monoclinic KNaCdO2 (C2/c, No. 15)
functional: DFT (r2SCAN)
density: 4.00 g/cc
E_compound − E_competing phases: -3 meV atom⁻¹
cohesive energy E_c: 3.06 eV atom⁻¹

hexagonal Co4NiPt (P-6, No. 174)
functional: DFT (PBE)
density: 11.49 g/cc
E_compound − E_competing phases: 22 meV atom⁻¹
cohesive energy E_c: 5.11 eV atom⁻¹
electronic DOS g(E_F): 0.81 per eV per atom